* orthorhombic NaTi₃N₄ (Pmmm): r2SCAN bulk modulus 236 GPa
* tetragonal MoGaB (I4₁/amd): r2SCAN bulk modulus 227 GPa
* WBeB (I41md): PBEsol bulk modulus 286 GPa
* hexagonal ScCuSn (P6₃mc): r2SCAN bulk modulus 93 GPa
* orthorhombic RbN₃ (Immm): r2SCAN+rVV10 bulk modulus 19 GPa; vs measured: RbN3 (I4/mcm): bulk modulus 24 GPa